First-principles data

HISS run on Ir (101̄1) surface [R3̄m, #166], 11.7 Å thick film finished: work function = 5.46 eV [lab value: Ir (Fm-3m): work function 5.3 eV (polycrystal, Richardson value with fitted prefactor, thermionic emission)]
HSE06 run on Hf3RhCo2Al3 [P-62m], (10-10) surface, 11.9 Å film finished: work function = 4.03 eV
BLYP run on CrIr₃ (111) surface [Pm3̄m, #221], 6.5 Å thick film (remark: doubtful) finished: work function = 4.67 eV
r²SCAN+SOC run on TaNbWMo [P4mm], (110) surface, 6.8 Å film finished: work function = 4.74 eV
r2SCAN run on HfTiPt₂Se₈, Ga_Pt defect (site 1 of 2) in a sheet, substituted fraction x = 1/4 finished: work function = 5.89 eV
LDA run on Sc₂HfIn (110) surface [P4/mmm, #123], 4.6 Å thick film finished: work function = 3.28 eV
HISS run on Pd₃AgTe (010) surface [P2₁/m, #11], 4.7 Å thick film finished: work function = 4.54 eV
HISS run on CuIn (100) surface [I4/m, #87], 9.4 Å thick film finished: work function = 4.17 eV
HSE06 run on CuZnBi, Se_Bi defect in a sheet, substituted fraction x = 1/8 (remark: doubtful) finished: work function = 4.10 eV
r2SCAN run on FeCo2Al8 [Immm], (001) surface, 5.3 Å film (remark: not the ground state; doubtful) finished: work function = 4.55 eV
TASK run on Nb₄W₃ (0001) surface [R3̄m, #166], 6.5 Å thick film finished: work function = 3.64 eV
r2SCAN run on TaWAu (100) surface [P4/nmm, #129], 6.6 Å thick film finished: work function = 4.20 eV
vdW-DF2 run on Ti₁₃Ni₂ (010) surface [P1̄, #2], 12.8 Å thick film finished: work function = 3.75 eV
LDA run on Sc₅ZrRh₄ (110) surface [P4/mmm, #123], 4.5 Å thick film finished: work function = 3.41 eV
r2SCAN run on ZrMoN (100) surface [P4/nmm, #129], 11.2 Å thick film finished: work function = 3.22 eV
PBEsol run on Ti₃TaCoAl₅ (110) surface [P4mm, #99], 5.9 Å thick film finished: work function = 4.24 eV
r2SCAN run on Ni₂CuSb, slab model of the (110) surface, about 10 Å thick, with silver in place of the outermost copper finished: work function = 4.52 eV
HSE06 run on Zr₂AlN (112̄0) surface [R3̄m, #166], 8.0 Å thick film finished: work function = 3.20 eV
SOGGA run on Ti₆CBi₂ (101) surface [I4/mmm, #139], 14.5 Å thick film finished: work function = 3.90 eV
vdW-DF-cx run on FeB-type TiSi (110) surface, 7.9 Å thick film finished: work function = 3.92 eV
r2SCAN run on Al₂AsSb (010) surface [Amm2, #38], 8.1 Å thick film finished: work function = 4.64 eV
HSE06 run on NiVO₄ (001) surface [C2/m, #12], 12.0 Å thick film (remark: doubtful: this k-mesh is coarse for a metal) finished: work function = 6.71 eV
r2SCAN run on LaYRuCu (110) surface [F4̄3m, #216], 4.9 Å thick film finished: work function = 2.68 eV
HISS run on IrPd₃As₈ (0001) surface [R3̄, #148], 3.5 Å thick film (remark: doubtful: the cells may differ in a second way, such as a distortion that only some of them made, so their differences needn't come from the stated change) finished: work function = 5.12 eV